PW6B95-D3(BJ)//ωB97X-D3(BJ) run on gas-phase protonolysis Al(CH₃CH(CH₃)O)(CH₃)₂ + HBr → Al(CH₃CH(CH₃)O)(CH₃)Br + CH₄ finished: enthalpy change from reactants to products at 298 K = -171.6 kJ mol⁻¹